r2SCAN+rVV10 gives an O atom (bonded to N, and to Si of the surface) of intact adsorbed N2O on adsorbate-free CoSi2(111) cut to expose an intact Si-Co-Si sandwich layer (θ = 0.91 nm⁻²) (remark: at best metastable, as a reacted form is lower) a bond length O-N of 1.37 Å, a bond length O-Si (to the surface) of 1.75 Å and a height above the adsorbate-free surface's top heavy atom of 1.7 Å.
HSE06 at r2SCAN's lattice gives an oxygen interstitial defect in β-silicon nitride (charge state +1, C1 symmetry) a bond length O-N (at the defect) of 1.292 Å.